Simulation summary

RPBE on r2SCAN geometries predicts that an extra Pd atom in amorphous Ru72B28 (relaxed from the largest voids, mean over sites) (remark: the same calculation in r2SCAN missed its lab check; a learned potential made the glass; single hops understate the barrier to diffusion) has a single-hop diffusion barrier, easiest hop of 1.78 eV.
r2SCAN+rVV10 predicts that MoCl5 adsorbed on Si(110), with one H on each top Si atom (coverage 0.80 per nm², intact) (remark: not checked against measurements; the gap nearly closes, so it's sensitive to the cell and method) has an Ead (negative values indicate attraction to the surface) of -0.55 eV.
ωB97M-V/SMD//B3LYP-D4 predicts that the second TS in the aqueous Ga-P bond-breaking reaction between H3PO4 and the Ga(OH)2(H2O)-PH2 cluster model of GaP (1 further explicit water, etchant at 1 mol/L, a path on which the metal first binds the new group; at this point: 2 H transfers) has a Ga-P WBO (bond to leaving group) of 0.78, an IAO atomic charge at the Ga centre of 1.17 e and an IAO atomic charge on the departing P atom of 0.00 e.
r2SCAN+rVV10 gives a short-circuited Fe(001)/KNbO3(001)/Fe(001) capacitor with a tetragonal P4mm film (17 cation planes thick, ending in KO, bcc Fe strained to fit the film, abrupt single-domain model, planes counted from the interface that the polarization points away from) (remark: not checked against measurements) a local density of states at the Fermi energy in cation plane 1 of 0.0090 per eV per cation, a local density of states at the Fermi energy in cation plane 2 of 0.0023 per eV per cation, a local density of states at the Fermi energy in cation plane 3 of 6.6e-05 per eV per cation, a local density of states at the Fermi energy in cation plane 4 of 0.00027 per eV per cation, a local density of states at the Fermi energy in cation plane 5 of 6.3e-06 per eV per cation and a local density of states at the Fermi energy in cation plane 6 of 0.00056 per eV per cation.